Computed values

Calculations on SrLaAgBr6 (space group P-6) (temperature: 300) with Boltzmann equation in r2SCAN yield a mean fractional phonon linewidth at T = 300 K from r²SCAN Boltzmann transport calculations of 9.1 %.